First-principles data

When Ba₂AlAu (space group P3m1) is calculated with DFT-LDA, the theoretical E_gap is 0.00 eV.
When NbSTe (space group P3m1) (lattice fixed to that of VSTe) is calculated with r2SCAN+rVV10, the theoretical E_gap is 0.00 eV.
We ran WC on Sr₂GeO₄ (strontium orthogermanate) (space group P2₁/m) (at 2 gigapascals) and found that its theoretical E_gap is 3.68 eV.
We ran DD-r2SCANH on SrCu₂SiSSe₃ (space group P1) and found that its theoretical E_gap is 2.45 eV.
We ran HSE on Ti₂ZnGe₃ (space group Amm2) and found that its theoretical E_gap is 0.00 eV.
When In2PdClBr3 (space group Amm2) is calculated with HSE, the theoretical E_gap is 0.88 eV.
When pyrite-type TiO2 (space group Pa-3) is calculated with HISS, the theoretical E_gap is 3.69 eV. In experiments on TiO2 (phase not stated), the band gap is 3.0 eV (bulk).
We ran HSE06+D3 on orthorhombic Sb2Se3 (space group Pnma) (+2% uniaxial strain along [001], other dimensions held) and found that its theoretical E_gap is 1.51 eV. In experiments on unstrained Sb2Se3 (Pnma), the band gap is 1.2 eV (300 K).
When KNaAg2C4N4 (space group P2/m) is calculated with DD-PBE0, the theoretical E_gap is 5.97 eV.
When GeSe₂O₈ (space group C2/m) is calculated with HSE06+D3 (remark: doubtful: it relaxed to a cell whose proportions differ from the given one's by over 8%), the theoretical E_gap is 4.85 eV.
We ran HSE on SrAgZn2Si2 (space group P-3m1) and found that its theoretical E_gap is 0.00 eV.
We ran HSE on Ge₇Si₃ (space group R3m) ((112̄0) biaxial strain, ε∥ = +2.4%, ε⊥ = 0) and found that its theoretical E_gap is 0.73 eV.
When Nb₂IrPt₅ (space group I4/mmm) (-1% [100] uniaxial strain) is calculated with HSE, the theoretical E_gap is 0.00 eV.
When Sc2SiO5 (space group Cmc21) is calculated with DFT-LDA, the theoretical E_gap is 4.00 eV.
When AlNi₂In (space group P6₃/mmc) is calculated with r2SCAN+rVV10, the theoretical E_gap is 0.00 eV.
We ran r²SCAN on Li₂PbGeS₃Se (space group Cm) ((010) biaxial strain, ε∥ = +2%, ε⊥ = 0) and found that its theoretical E_gap is 2.32 eV.